Calculated properties

With PBE0-D3(BJ)/SMD//B3LYP-D4, we obtain for the aqueous reaction in which H2O2 combined with NH3 oxidizes the silicon–silicon bond of SiH(SiH3)F-SiH3 (a molecular model of silicon) (1 mol dm⁻³ preassociated etchant, 3 further water molecules treated explicitly, oxidation in more than one elementary step) (remark: this method missed its lab check) a Gibbs energy barrier at 25 °C (largest rise from the reactants or any minimum reached first) of 36.9 kJ/mol and a log10 of the Eyring rate per bond in s⁻¹ (25 °C, 1 mol/L of preassociated etchant) of 6.3.

With ωB97M-V/SMD//B3LYP-D4, we obtain for the aqueous cleavage of the Si-O bond of Si-OH at a corner of the cube Si8O12, whose other corners bear H (a cluster model of SiO2) by water (helped by H3PO4) (3 extra explicit H2O, [etchant] = 1 M, associative alternative to the lowest pathway found) (remark: this method missed its lab check) a Gibbs energy barrier at 25 °C (largest rise from the reactants or any minimum reached first) of 86.3 kJ/mol.

With PBE0-D3(BJ)/SMD//B3LYP-D4, we obtain for the reaction Si(SiH3)(OH)2-SiH3 + HF2⁻ (Si-Si cleavage, aqueous, Si cluster model) (associative pathway, 2 additional explicit waters, etchant concentration 1 mol/L) (remark: this method missed its lab check) a Gibbs energy barrier at 25 °C (largest rise from the reactants or any minimum reached first) of 57.3 kJ/mol and a log10 of the Eyring rate per bond in s⁻¹ (25 °C, 1 mol/L of etchant) of 2.7.

Calculations on the aqueous cleavage of the Ge-Ge bond of Ge(GeH3)(OH)2-GeH3 (a cluster model of germanium) by F⁻ (no further explicit waters, etchant at 1 mol/L, associative path) with r2SCAN-D4/SMD//B3LYP-D4 (remark: this method missed its lab check; with so few waters the barrier may be far off; ωB97M-V's barriers for Ge and SiGe are far above those from measured etch rates) yield a Gibbs energy barrier at 25 °C (largest rise from the reactants or any minimum reached first) of 57.1 kJ/mol and a log10 of the Eyring rate per bond in s⁻¹ (25 °C, 1 mol/L of etchant) of 2.8.

Calculations on the aqueous cleavage of the Ge-O bond of Ge(GeH3)3-OGeH3 (a cluster model of germanium's native oxide) by H2O2 (keeping its O-O bond) (3 further explicit waters, etchant at 1 mol/L, an alternative to the lowest path found, associative path) with ωB97M-V/C-PCM//B3LYP-D4 (remark: this method missed its lab check; rough, as a constrained structure stands in for a saddle) yield a Gibbs energy barrier at 25 °C (largest rise from the reactants or any minimum reached first) of 133.5 kJ/mol.

With r2SCAN-D4/SMD//B3LYP-D4, we obtain for aqueous Si-Si bond cleavage of SiF2-Si by water with NH3 assisting, ten-atom silicon cage capped with H, edge site, as on the (100) face (cluster model) (associative pathway, 3 additional explicit waters, etchant concentration 1 mol/L) (remark: this method missed its lab check) a Gibbs energy barrier at 25 °C (largest rise from the reactants or any minimum reached first) of 32.0 kJ/mol and a log10 of the Eyring rate per bond in s⁻¹ (25 °C, 1 mol/L of etchant) of 7.2.

With ωB97M-V/C-PCM//B3LYP-D4, we obtain for the aqueous cleavage of the Si-H bond of SiH2(GeH3)-H (a cluster model of SiGe) by water (helped by H3PO4) (3 further explicit waters, etchant at 1 mol/L, direct path with no adduct) (remark: this method missed its lab check) a Gibbs energy barrier at 25 °C (largest rise from the reactants or any minimum reached first) of 146.8 kJ/mol and a log10 of the Eyring rate per bond in s⁻¹ (25 °C, 1 mol/L of etchant) of -12.9.

Calculations on the Si-H bond of Si(SiH3)2(OH)-H, a cluster model of Si, cleaved in water by HF with H3O⁺ (1 M pre-complexed etchant, +3 explicit H2O, associative route, alternative to the lowest route found) with PBE0-D3(BJ)/SMD//B3LYP-D4 (remark: this method missed its lab check) yield a Gibbs energy barrier at 25 °C (largest rise from the reactants or any minimum reached first) of 77.0 kJ/mol.

With PBE0-D3(BJ)/SMD//B3LYP-D4, we obtain for the aqueous SiF3-NHSi(CH3)3 + H3PO4 reaction (Si–N cleavage, SiCN cluster model) (3 extra explicit H2O, [etchant] = 1 M, associative alternative to the lowest pathway found) (remark: this method missed its lab check; rough, as a constrained structure stands in for a saddle; ωB97M-V's Si-N barriers are far below those from measured etch rates) a Gibbs energy barrier at 25 °C (largest rise from the reactants or any minimum reached first) of 63.4 kJ/mol.

With ωB97M-V/C-PCM//B3LYP-D4, we obtain for aqueous Si-Si bond cleavage of SiH(OH)-Si by HF plus H3O⁺, ten-atom silicon cage capped with H, edge site, as on the (100) face (cluster model) (3 extra explicit H2O, [preassociated etchant] = 1 M, associative mechanism) (remark: this method missed its lab check) a Gibbs energy barrier at 25 °C (largest rise from the reactants or any minimum reached first) of 119.3 kJ/mol and a log10 of the Eyring rate per bond in s⁻¹ (25 °C, 1 mol/L of preassociated etchant) of -8.1.

With LC-ωPBE-D3(BJ)/SMD//B3LYP-D4, we obtain for rupture of the Si–N linkage of Si(CH3)2(NH2)-NHSiH3 (a molecular model of SiCN) on attack by HF together with HCl in water (3 extra explicit H2O, [preassociated etchant] = 1 M, associative mechanism) (remark: this method missed its lab check; ωB97M-V's Si-N barriers are far below those from measured etch rates) a Gibbs energy barrier at 25 °C (largest rise from the reactants or any minimum reached first) of 36.6 kJ/mol and a log10 of the Eyring rate per bond in s⁻¹ (25 °C, 1 mol/L of preassociated etchant) of 6.4.

With ωB97M-V/SMD//B3LYP-D4, we obtain for the aqueous cleavage of the Si-Si bond of SiF-Si at a corner of a ten-atom cage cut from silicon and capped with H, as on a (111) face (a cluster model of silicon) by water (helped by H3PO4) (3 extra explicit H2O, [etchant] = 1 M, associative alternative to the lowest pathway found) (remark: this method missed its lab check; rough, as a constrained structure stands in for a saddle) a Gibbs energy barrier at 25 °C (largest rise from the reactants or any minimum reached first) of 109.0 kJ/mol.

With ωB97M-V/C-PCM//B3LYP-D4, we obtain for the aqueous cleavage of the Si-O bond of Si(OH)2F-OSi(OH)3 (a cluster model of SiO2) by HF2⁻ (no further explicit waters, etchant at 1 mol/L, associative path) (remark: this method missed its lab check; with so few waters the barrier may be far off) a Gibbs energy barrier at 25 °C (largest rise from the reactants or any minimum reached first) of 37.4 kJ/mol and a log10 of the Eyring rate per bond in s⁻¹ (25 °C, 1 mol/L of etchant) of 6.2.

With r2SCAN-D4/SMD//B3LYP-D4, we obtain for the cleavage of the Si-N bond in Si(NH2)3-NH2 (a Si3N4 model cluster) by aqueous F⁻ (associative pathway, 6 additional explicit waters, etchant concentration 1 mol/L) (remark: this method missed its lab check; ωB97M-V's Si-N barriers are far below those from measured etch rates) a Gibbs energy barrier at 25 °C (largest rise from the reactants or any minimum reached first) of 37.8 kJ/mol and a log10 of the Eyring rate per bond in s⁻¹ (25 °C, 1 mol/L of etchant) of 6.2.

Calculations on the aqueous WO2(OH)-OWO2OH + H3PO4 reaction (W–O cleavage, WO3 cluster model) (4 added explicit waters, c(etchant) = 1 mol/L, via initial addition of the new group to the metal) with ωB97M-V/SMD//B3LYP-D4 (remark: this method missed its lab check; B3LYP-D4 and ωB97M-V disagree, so the saddle may be misplaced; the metal has fewer neighbors than in many solids, so may react far more easily than its film; the metal may hold too few waters; ωB97M-V's barriers on metals are below measured ones; forms with a further bridge, which can be much lower, were left out) yield a Gibbs energy barrier at 25 °C (largest rise from the reactants or any minimum reached first) of 51.8 kJ/mol and a log10 of the Eyring rate per bond in s⁻¹ (25 °C, 1 mol/L of etchant) of 3.7.

Calculations on the Si(SiH3)(SnH3)(OH)-SiH3/HF2⁻ etch reaction (SiGeSn cluster model, Si-Si bond breaking, aqueous) (associative pathway, 3 additional explicit waters, etchant concentration 1 mol/L) with ωB97M-V/SMD//B3LYP-D4 (remark: this method missed its lab check) yield a Gibbs energy barrier at 25 °C (largest rise from the reactants or any minimum reached first) of 70.1 kJ/mol, a log10 of the Eyring rate per bond in s⁻¹ (25 °C, 1 mol/L of etchant) of 0.5 and a log10 of the second-order Eyring rate constant per bond in L mol⁻¹ s⁻¹ (25 °C, dilute limit) of 0.5.

With ωB97M-V/SMD//B3LYP-D4, we obtain for the wet-etch step in which aqueous F⁻ breaks the Si-O bond of the SiO2 cluster model SiF3-OSi(OH)3 (no further explicit waters, etchant at 1 mol/L, associative path) (remark: this method missed its lab check; rough, as its top isn't a saddle; with so few waters the barrier may be far off) a Gibbs energy barrier at 25 °C (largest rise from the reactants or any minimum reached first) of 143.0 kJ/mol, a log10 of the Eyring rate per bond in s⁻¹ (25 °C, 1 mol/L of etchant) of -12.3 and a log10 of the second-order Eyring rate constant per bond in L mol⁻¹ s⁻¹ (25 °C, dilute limit) of 7.7.

With r2SCAN-D4/SMD//B3LYP-D4, we obtain for the Si–Si cleavage step in silicon wet etching by aqueous OH⁻ with N(CH3)4⁺ (cluster model SiF3-SiH3) (3 extra explicit H2O, [preassociated etchant] = 1 M, associative mechanism) (remark: this method missed its lab check) a Gibbs energy barrier at 25 °C (largest rise from the reactants or any minimum reached first) of 72.2 kJ/mol and a log10 of the Eyring rate per bond in s⁻¹ (25 °C, 1 mol/L of preassociated etchant) of 0.2.

Calculations on the aqueous cleavage of the Si-N bond of Si(NH2)2(OH)-NHSiH3 (a cluster model of silicon nitride) by OH⁻ (2 further explicit waters, etchant at 1 mol/L, associative path) with ωB97M-V/C-PCM//B3LYP-D4 (remark: this method missed its lab check; ωB97M-V's Si-N barriers are far below those from measured etch rates) yield a Gibbs energy barrier at 25 °C (largest rise from the reactants or any minimum reached first) of 56.8 kJ/mol and a log10 of the Eyring rate per bond in s⁻¹ (25 °C, 1 mol/L of etchant) of 2.8.

With r2SCAN-D4/SMD//B3LYP-D4, we obtain for the aqueous cleavage of the Si-O bond of Si(OH)2-O in the ring Si(OH)2O(SiH2O)3 (a cluster model of SiO2) by HF (3 further explicit waters, etchant at 1 mol/L, an alternative to the lowest path found, associative path) (remark: this method missed its lab check) a Gibbs energy barrier at 25 °C (largest rise from the reactants or any minimum reached first) of 48.9 kJ/mol.

With ωB97M-V/SMD//B3LYP-D4, we obtain for Si–O bond cleavage in Si(OSiH3)(OH)2-OSiH3 (a cluster model of SiO2) by OH⁻ in aqueous solution (associative pathway, 6 additional explicit waters, etchant concentration 1 mol/L) (remark: this method missed its lab check) a Gibbs energy barrier at 25 °C (largest rise from the reactants or any minimum reached first) of 65.9 kJ/mol, a log10 of the Eyring rate per bond in s⁻¹ (25 °C, 1 mol/L of etchant) of 1.3 and a log10 of the second-order Eyring rate constant per bond in L mol⁻¹ s⁻¹ (25 °C, dilute limit) of 5.7.

With ωB97M-V/SMD//B3LYP-D4, we obtain for the aqueous cleavage of the Si-O bond of Si(OSiH3)(OH)2-OH (a cluster model of SiO2) by acid hydrolysis with H3O⁺ (3 further explicit waters, etchant at 1 mol/L, associative path) (remark: this method missed its lab check; probably too high, as the hydronium must stay beside the bond) a Gibbs energy barrier at 25 °C (largest rise from the reactants or any minimum reached first) of 71.4 kJ/mol, a log10 of the Eyring rate per bond in s⁻¹ (25 °C, 1 mol/L of etchant) of 0.3 and a log10 of the second-order Eyring rate constant per bond in L mol⁻¹ s⁻¹ (25 °C, dilute limit) of 0.3.

With ωB97M-V/C-PCM//B3LYP-D4, we obtain for the aqueous Cd(OH)(H2O)2-TeH + H3PO4 reaction (Cd–Te cleavage, CdTe cluster model) (microsolvated by 3 extra waters, 1 mol/L etchant, direct reaction without forming an adduct, not the most favorable path found) (remark: this method missed its lab check; the metal has fewer neighbors than in many solids, so may react far more easily than its film; the metal may hold too few waters; ωB97M-V's barriers on metals are below measured ones) a Gibbs energy barrier at 25 °C (largest rise from the reactants or any minimum reached first) of 54.6 kJ/mol.

With PBE0-D3(BJ)/SMD//B3LYP-D4, we obtain for the aqueous cleavage of the Ga-O bond of Ga(OH)2(H2O)-OZn(OH)(H2O)2 (a cluster model of an oxide of In, Ga, Zn or Sn, such as IGZO or ITO) by acid hydrolysis with H3O⁺ (explicit solvation by 3 extra waters, 1 molar etchant, hydrolytic mechanism) (remark: this method missed its lab check; the metal has fewer neighbors than in many solids, so may react far more easily than its film; the metal may hold too few waters; ωB97M-V's barriers on metals are below measured ones; forms with a further bridge, which can be much lower, were left out) a Gibbs energy barrier at 25 °C (largest rise from the reactants or any minimum reached first) of 70.4 kJ/mol and a log10 of the Eyring rate per bond in s⁻¹ (25 °C, 1 mol/L of etchant) of 0.5.

Calculations on the aqueous cleavage of the Si-O bond of Si-OH at a bridgehead of the cage Si(OSiH2O)3SiH (a cluster model of SiO2) by water (associative mechanism in pure water, 3 extra explicit H2O, alternative to the lowest-energy path found) with ωB97M-V/SMD//B3LYP-D4 (remark: this method missed its lab check) yield a Gibbs energy barrier at 25 °C (largest rise from the reactants or any minimum reached first) of 85.9 kJ/mol.

With LC-ωPBE-D3(BJ)/SMD//B3LYP-D4, we obtain for the reaction Si(SiH3)F2-SiH3 + HF2⁻ (Si-Si cleavage, aqueous, Si cluster model) (4 extra explicit H2O, [etchant] = 1 M, associative alternative to the lowest pathway found) (remark: this method missed its lab check; rough, as a constrained structure stands in for a saddle) a Gibbs energy barrier at 25 °C (largest rise from the reactants or any minimum reached first) of 74.6 kJ/mol.

With ωB97M-V/C-PCM//B3LYP-D4, we obtain for the cleavage of the Si–N bond in the silicon nitride model cluster Si(NHSiH3)2(NH2)-NH2 by aqueous HF2⁻ in the presence of NH4⁺ (1 M pre-complexed etchant, +3 explicit H2O, associative route, alternative to the lowest route found) (remark: this method missed its lab check; ωB97M-V's Si-N barriers are far below those from measured etch rates) a Gibbs energy barrier at 25 °C (largest rise from the reactants or any minimum reached first) of 46.1 kJ/mol.

Calculations on the NH3-promoted aqueous-phase hydrolysis of the Si-O linkage in the Si(OSiH3)3-OH cluster representing SiO2 (associative pathway, 3 additional explicit waters, etchant concentration 1 mol/L) with ωB97M-V/C-PCM//B3LYP-D4 (remark: this method missed its lab check) yield a Gibbs energy barrier at 25 °C (largest rise from the reactants or any minimum reached first) of 62.8 kJ/mol and a log10 of the Eyring rate per bond in s⁻¹ (25 °C, 1 mol/L of etchant) of 1.8.

With ωB97M-V/C-PCM//B3LYP-D4, we obtain for the Si-H cleavage reaction between the HF2⁻ anion and SiGeSn in aqueous media (cluster model: Si(SiH3)(SnH3)(OH)-H) (associative pathway, 3 additional explicit waters, etchant concentration 1 mol/L) (remark: this method missed its lab check) a Gibbs energy barrier at 25 °C (largest rise from the reactants or any minimum reached first) of 58.7 kJ/mol and a log10 of the Eyring rate per bond in s⁻¹ (25 °C, 1 mol/L of etchant) of 2.5.

With r2SCAN-D4/SMD//B3LYP-D4, we obtain for the aqueous cleavage of the Si-N bond of Si(NH2)2(OH)-NH2 (a cluster model of silicon nitride) by HO2⁻ (keeping its O-O bond) (3 further explicit waters, etchant at 1 mol/L, associative path) (remark: this method missed its lab check; ωB97M-V's Si-N barriers are far below those from measured etch rates) a Gibbs energy barrier at 25 °C (largest rise from the reactants or any minimum reached first) of 39.2 kJ/mol and a log10 of the Eyring rate per bond in s⁻¹ (25 °C, 1 mol/L of etchant) of 5.9.

With r2SCAN-D4/SMD//B3LYP-D4, we obtain for the aqueous Si(OH)3-OSiH3 + H3PO4 reaction (Si–O cleavage, SiO2 cluster model) (no further explicit waters, etchant at 1 mol/L, associative path) (remark: this method missed its lab check) a Gibbs energy barrier at 25 °C (largest rise from the reactants or any minimum reached first) of 72.5 kJ/mol and a log10 of the Eyring rate per bond in s⁻¹ (25 °C, 1 mol/L of etchant) of 0.1.

With ωB97M-V/SMD//B3LYP-D4, we obtain for Si–Ge bond cleavage in SiH2(OH)-GeH3 (a cluster model of SiGe) by HF together with H3O⁺ in aqueous solution (3 extra explicit H2O, [preassociated etchant] = 1 M, associative mechanism) (remark: this method missed its lab check; ωB97M-V's barriers for Ge and SiGe are far above those from measured etch rates) a Gibbs energy barrier at 25 °C (largest rise from the reactants or any minimum reached first) of 83.8 kJ/mol and a log10 of the Eyring rate per bond in s⁻¹ (25 °C, 1 mol/L of preassociated etchant) of -1.9.